Computed values

Formula & Symmetry & System & Theory & Remark & Result \\
\hline
Cl6Li2RbY & R-3, no. 148 & neutral missing Y atom, supercell of 40 atoms & WC & - & M_tot per cell 3 μ_B; largest local spin magnetic moment μ_spin 0.455 μ_B \\
orthorhombic CsMnO4 & Pnma & Fe substituting for Mn, 1 in 4 & r2SCAN+rVV10 & - & M_tot per cell 1 μ_B; largest local spin magnetic moment μ_spin 0.681 μ_B \\
K2SrThSe4 & P2/m & Cl substituting for Se (next to 3 K, 2 Sr and 1 Th), 1 in 16 & PBEsol & doubtful: the moment doesn't fit the electron count, so bands are partly filled on this k-mesh & M_tot per cell 0.669 μ_B; largest local spin magnetic moment μ_spin 0.058 μ_B \\
BeCdS4Zn2 & Cm, no. 8 & substitutional P on the S site (site 1 of 8), site fraction 1/16 & r2SCAN+rVV10 & doubtful: the moment doesn't fit the electron count, so bands are partly filled on this k-mesh & M_tot per cell 0.778 μ_B; largest local spin magnetic moment μ_spin 0.267 μ_B \\
beta-NiO4U & - & neutral missing U atom, supercell of 24 atoms & PBEsol & doubtful: the moment doesn't fit the electron count, so bands are partly filled on this k-mesh & M_tot per cell 4.444 μ_B; largest local spin magnetic moment μ_spin 0.819 μ_B \\
ordered Mg0.25Cd0.25Zn0.5Te & R3m, no. 160 & substitutional Bi on the Te site (next to 1 Cd and 3 Zn), site fraction 1/16 & BLYP & doubtful: the moment doesn't fit the electron count, so bands are partly filled on this k-mesh & M_tot per cell 0.555 μ_B; largest local spin magnetic moment μ_spin 0.221 μ_B \\
Li2BaSiTe4 & I-42m & Sb substituting for Te, 1 in 16 & PBEsol+D3(BJ) & - & M_tot per cell 0.949 μ_B; largest local spin magnetic moment μ_spin 0.214 μ_B \\
GeNO2 & Pm, no. 6 & neutral missing Ge atom (site 1 of 2), supercell of 32 atoms & rVV10 & - & M_tot per cell 4 μ_B; largest local spin magnetic moment μ_spin 0.874 μ_B \\
413 MAX phase AlN3Ti4 & - & substitutional S on the N site (site 2 of 2), 16.7% S substitution & LDA & doubtful & M_tot per cell 0.000 μ_B; largest local spin magnetic moment μ_spin 0.000 μ_B \\
As2BaMnO8 & C2/m, no. 12 & neutral missing O atom (site 1 of 3), supercell of 36 atoms & r2SCAN+rVV10 & not the ground state & M_tot per cell 9 μ_B; largest local spin magnetic moment μ_spin 3.217 μ_B \\
ordered Rb0.5Na0.5MgP & P4mm, no. 99 & substitutional Sr on the Rb site, site fraction 1/8 & PBEsol & doubtful & M_tot per cell 0.496 μ_B; largest local spin magnetic moment μ_spin 0.022 μ_B \\
MgVSiO5 & Cc & neutral V vacancy, 32-atom cell & MGGAC & - & M_tot per cell 0.988 μ_B; largest local spin magnetic moment μ_spin 0.605 μ_B \\
triclinic CaGe2O5 & - & substitutional W on the Ge site (site 2 of 3), site fraction 1/12 & r2SCAN+rVV10 & - & M_tot per cell 2 μ_B; largest local spin magnetic moment μ_spin 0.991 μ_B \\
Cl6Cs2LiRh & P-3m1, no. 164 & substitutional S on the Cl site, site fraction 1/18 & r2SCAN+D3(BJ) & - & M_tot per cell 1 μ_B; largest local spin magnetic moment μ_spin 0.475 μ_B \\
Cl6InRb2Sc & R-3, no. 148 & neutral Cl interstitial, supercell of 30 atoms & r2SCAN+D3(BJ)-ATM & - & M_tot per cell 1 μ_B; largest local spin magnetic moment μ_spin 0.296 μ_B \\
O5VY2 & C2/c, no. 15 & substitutional In on the vanadium site, site fraction 1/4 & r2SCAN & - & M_tot per cell 2 μ_B; largest local spin magnetic moment μ_spin 0.756 μ_B \\
ordered In0.75Ga0.25P & R3m, no. 160 & substitutional Pb on the In site (site 2 of 6), site fraction 1/18 & N12 & doubtful & M_tot per cell 0.255 μ_B; largest local spin magnetic moment μ_spin 0.029 μ_B \\
Pt14TaV & P4/mmm, no. 123 & neutral vanadium antisite on the Pt site (site 5 of 5), supercell of 32 atoms & PBEsol & doubtful & M_tot per cell 0.396 μ_B \\
Mg2CdZnTe4 & I-42m & neutral Cd vacancy, 32-atom cell & PBEsol & doubtful: the moment doesn't fit the electron count, so bands are partly filled on this k-mesh & M_tot per cell 1.003 μ_B; largest local spin magnetic moment μ_spin 0.144 μ_B \\
AlCrFe2 & P4/mmm, no. 123 & substitutional W on the Cr site, site fraction 1/8 & PBEsol & doubtful & M_tot per cell 0.000 μ_B \\
AlFeMn2 & F-43m, no. 216 & neutral missing Al atom, supercell of 32 atoms & r2SCAN & doubtful: a reported test of magnetic order or of stability may not show what is said of it & M_tot per cell 73.67 μ_B; largest local spin magnetic moment μ_spin 3.920 μ_B \\
ferric arsenate & Pmn21, no. 31 & substitutional Sn on the Fe site, site fraction 1/4 & PBEsol & not the ground state & M_tot per cell 14 μ_B; largest local spin magnetic moment μ_spin 3.889 μ_B \\
Ta2O5 & Cmmm & Rh substituting for Ta, 1 in 12 & r2SCAN & - & M_tot per cell 2 μ_B; largest local spin magnetic moment μ_spin 0.716 μ_B \\
F6InRh & R-3, no. 148 & substitutional Ru on the Rh site, site fraction 1/4 & PBEsol & - & M_tot per cell 1 μ_B; largest local spin magnetic moment μ_spin 0.630 μ_B \\
γ-indium monoselenide & - & substitutional W on the In site (site 2 of 2), site fraction 1/14 & HSE03 & doubtful & M_tot per cell 1 μ_B; largest local spin magnetic moment μ_spin 0.811 μ_B \\
stibnite antimony(III) sulfide & - & substitutional Cu on the Sb site (5-fold site), site fraction 1/16 & LDA+U & doubtful: the moment doesn't fit the electron count, so bands are partly filled on this k-mesh & M_tot per cell 1.733 μ_B; largest local spin magnetic moment μ_spin 0.372 μ_B \\
MnO6Ti2Zn & R3, no. 146 & substitutional In on the Zn site, site fraction 1/4 & optPBE-vdW & - & M_tot per cell 19 μ_B; largest local spin magnetic moment μ_spin 4.304 μ_B \\
FrI4Tl3 & Cmmm, no. 65 & substitutional Zn on the Tl site (site 1 of 2), site fraction 1/12 & r2SCAN & - & M_tot per cell 1 μ_B; largest local spin magnetic moment μ_spin 0.530 μ_B \\
barium manganese niobate & P-3m1, no. 164 & neutral missing Nb atom, supercell of 30 atoms & vdW-DF2 & - & M_tot per cell 5.002 μ_B; largest local spin magnetic moment μ_spin 2.551 μ_B \\
NaCl-type strontia & - & substitutional W on the Sr site, site fraction 1/16 & revTPSS & - & M_tot per cell 2 μ_B; largest local spin magnetic moment μ_spin 1.726 μ_B \\
AsBa2O6Sc & Fm-3m, no. 225 & substitutional Ge on the As site, site fraction 1/4 & PBEsol & doubtful & M_tot per cell 0.290 μ_B; largest local spin magnetic moment μ_spin 0.025 μ_B \\
cadmium pyroborate & P-1, no. 2 & substitutional Hg on the B site (site 1 of 2), site fraction 1/8 & PBEsol & - & M_tot per cell 1 μ_B; largest local spin magnetic moment μ_spin 0.255 μ_B \\